DFT results

When a surface Zr atom (bonded to 6 O and 2 H, and to B of the adsorbate; 1.3 Å below the adsorbate-free surface's top heavy atom) beside reacted B2H6 (rearranged) on clean monoclinic ZrO2(-111) surface (adsorbed at a surface density of 0.75 × 10¹⁴ per cm²) is calculated with r²SCAN+rVV10 (remark: other products may be lower), the shortest bond length Zr-O is 2.09 Å, the longest bond length Zr-O is 2.24 Å, the bond length Zr-H is 2.27 Å and the bond length Zr-B (to the adsorbate) is 2.71 Å.